DFT results

An interstitial F atom (Fᵢ) in orthorhombic N₅Ta₃ (μ_i = μ_i(pure element) for every species) was studied in rev-vdW-DF2 with HSE06 band edges (remark: a lower state may be missing; not checked against measurements), where its formation energy with Fermi level in mid gap equals -2.08 eV and its most stable charge with Fermi level in mid gap equals -1 e.
Within HSE06 hybrid DFT, a K-for-Ga substitution (K(Ga)) in zinc indium gallium oxide ZnInGaO₄ [R3m] (μ_i = μ_i(pure element) for every species) (remark: not checked against measurements) is found to have a formation energy with Fermi level in mid gap of 6.78 eV, a most stable charge with Fermi level in mid gap of -2 e, a formation energy with Fermi level at valence band top (charge 0) of 8.02 eV, a formation energy with Fermi level at valence band top (charge -1) of 8.31 eV and a formation energy with Fermi level at valence band top (charge -2) of 9.82 eV.